Within the study of a defect in HSE06 (with r2SCAN's lattice and size correction), substitutional In on the Zn site in La2ZnHfO6 (P21/c) is found to have an indium donor binding energy below the conduction band edge with the HSE06 hybrid functional of 0.96 eV, a defect acceptor ionization energy E_A − E_V calculated with HSE06 of 4.87 eV and a distance of the deepest charge transition level from the closer band edge, calculated with HSE06 of 0.96 eV.